Calculated properties

## Cs2SiS3 in C2/m
Boltzmann equation in the hybrid HSE06 results
mean width of the phonons, as a share of their frequency, at 300 K by the Boltzmann equation in HSE06: 8.33 %

## Cd2Se4Sn in I-4
r2SCAN+rVV10 results
formation energy: -0.59 eV per atom

## Pb2Pd in I4/mcm
r2SCAN+rVV10 results
shear modulus: 22 GPa
Young's modulus: 60 GPa

## BaAg2As2 in I4/mmm
r2SCAN, with independent particles results
film's extinction coefficient k at 193 nm: 1.78
film's refractive index n at 193 nm: 1.43